Computed values

Q: What does HSE06 give for CaNiPdSi2 [I-4m2] (remark: without LO-TO splitting)?
A: The highest phonon wavenumber at q = 0 (without LO–TO splitting) is 355 1/cm.

Q: What does PBEsol give for MoTaWZr [F-43m] (remark: without LO-TO splitting)?
A: The highest phonon wavenumber at q = 0 (without LO–TO splitting) is 226 1/cm.

Q: What does PET-MAD-S 1.6 (machine-learned potential) give for AlBa2Zn3 [Cm] (remark: without LO-TO splitting)?
A: The highest phonon wavenumber at q = 0 (without LO–TO splitting) is 269 1/cm.

Q: What does r2SCAN give for Al3As6GaIn2 [C222] (remark: without LO-TO splitting)?
A: The highest phonon wavenumber at q = 0 (without LO–TO splitting) is 361 1/cm.

Task: estimate the rVV10 result for NiGe [P4/nmm] (-3% biaxial strain in the (110) plane) (remark: without LO-TO splitting).
Answer: highest phonon wavenumber at q = 0 (without LO–TO splitting) 309 1/cm

Q: What does rVV10 give for GaHSe [P1] (remark: doubtful: the differences between the cells may be largely numerical noise or rounding; without LO-TO splitting)?
A: The highest phonon wavenumber at q = 0 (without LO–TO splitting) is 4272 1/cm.

Q: What does PBEsol give for Sc2TiSnO7 [Cm] (remark: without LO-TO splitting)?
A: The highest phonon wavenumber at q = 0 (without LO–TO splitting) is 925 1/cm.

Task: estimate the MACE-MPA-0 (machine-learned potential) result for InLiPtTi [F-43m] (remark: without LO-TO splitting).
Answer: highest phonon wavenumber at q = 0 (without LO–TO splitting) 361 1/cm